First-principles data

Within r²SCAN on HSE06 geometries, Cl_O in m-zirconium dioxide (charge 0, spin 1/2, on the O site with 3 Zr at a mean 2.09 Å, about C1 symmetry, nucleus: Zr with 7 O at 2.03 to 2.32 Å, 4.02 Å from the atom with the most spin) (remark: not checked against measurements) is found to have an e²qQ/h (⁹¹Zr) of -26.8 MHz.
Al_Hf–V_O in monoclinic HZO (HfZrO4) (#7) (polar orthorhombic phase, Hf and Zr in alternate (001) planes, charge +2, spin 1/2, on the O site with 2 Hf and 2 Zr at a mean 2.19 Å, about C1 symmetry, nucleus: Zr with 7 O at 2.01 to 2.36 Å, 2.36 Å from the atom with the most spin) was studied in PBEsol on HSE06 geometries, where its e²qQ/h (⁹¹Zr) equals -42.0 MHz and its Voronoi atomic spin population ρ equals -0.005 electrons.